DFT results

| compound | space group | method | remark | E_f [eV/atom] |
|---|---|---|---|---|
| orthorhombic TaMo5 | Cmmm | DFT-r2SCAN | - | -0.1 |
| tetragonal Ti3AlN | P4/mbm | DFT-HSE06 | doubtful: it includes the strain energy of another functional's geometry | -1.0 |
| monoclinic Sr2PbGe3Sb3As | Cm | DFT-r2SCAN | - | -0.4 |
| rhombohedral ordered Hg0.75Cd0.25Se0.5Te0.5 | R3m | DFT-PBEsol | - | -0.2 |
| rhombohedral In3BAsSb3 | R3m | MACE-MPA-0 (machine-learned potential) | - | 0.1 |
| cubic TiFeCuIn | F-43m | LAK | not the ground state; doubtful | 0.0 |
| orthorhombic Cu2MnZrSe4 | Fmm2 | DFT-PBEsol | - | -0.5 |
| RuCuAl | P4/nmm | optB88-vdW | doubtful: it includes the strain energy of another functional's geometry | -0.3 |
| hexagonal RbScS2 | P63/mmc | DFT-PBEsol | - | -1.8 |
| monoclinic HfNiTi2Si4 | Pm | AM05 | doubtful: it relaxed to a cell whose proportions differ from the given one's by over 8% | -0.6 |
| Sc3Pt2Au | P4/mmm | OFR2 | - | -1.1 |
| triclinic MnCo2S4 | P-1 | DFT-PBEsol | not the ground state | -0.6 |